Calculated properties

stillwellite-type LaSiBO₅ [P3₁, No. 144] was studied in r²SCAN, where its isochoric specific heat at 298 K equals 0.479 J/(g K).
Within r2SCAN and r2SCAN+rVV10, LiBaAs [P6̄m2, No. 187] (remark: signs depend on the cell's orientation) is found to have a Pockels coefficient (r22) of -5.79 pm/V.
Within r²SCAN, AuSn [P2₁/m, No. 11] is found to have a highest phonon frequency of 138 cm-1, a mean phonon frequency of 80 cm-1, a Debye temperature of the mean phonon frequency of 154 K, a widest phonon gap of 0 cm-1, a zero point energy of 14.9 meV/atom and an isochoric specific heat at 298 K of 0.156 J/(g K).
Within r2SCAN+U, In2MoSbO8 [Cmmm] is found to have a magnetic moment of 0.00 μB per atom.
Ga₂S₃ [Imm2, No. 44] was studied in r²SCAN, where its elastic constant (C44) equals 30.0 GPa, its elastic constant (C55) equals 29.9 GPa and its elastic constant (C66) equals 11.6 GPa.
Holes in Pb₂MgWO₆ [Fm3̄m, No. 225] was studied in r2SCAN with spin–orbit coupling, where its Seebeck coefficient at 300 K (doping 1e+18 per cm³) equals 512 μV/K, its Seebeck coefficient at 300 K (doping 1e+19 per cm³) equals 316 μV/K, its Seebeck coefficient at 300 K (doping 1e+20 per cm³) equals 138 μV/K and its Seebeck coefficient at 300 K (doping 1e+21 per cm³) equals 69 μV/K.
Within r²SCAN, Hf₂ZrPd₄Sb₄ [I4̄2m, No. 121] (temperature: 600 K) is found to have a lattice thermal conductivity (a) of 3.6 W/(m K), a lattice thermal conductivity (b) of 3.6 W/(m K) and a lattice thermal conductivity (c) of 3.3 W/(m K).
Within r2SCAN with spin–orbit coupling, electron carriers in Y₃CuGeS₇ [P6₃, No. 173] is found to have a highest power factor over relaxation time (300 K) of 17 ×10¹⁰ W/(m K² s), a highest power factor over relaxation time (600 K) of 31 ×10¹⁰ W/(m K² s) and a highest power factor over relaxation time (900 K) of 35 ×10¹⁰ W/(m K² s).